Calculated properties

When ordered Mg0.4Hg0.6Te (Imm2) is calculated with PBEsol, the volume per atom is 34.0 Å^3/atom.
We ran PBE+D3(BJ) on ordered W0.75Mo0.25Se2 (P-6m2) (-1% equibiaxial strain in (0001)) and found that its volume per atom is 19.5 Å^3/atom.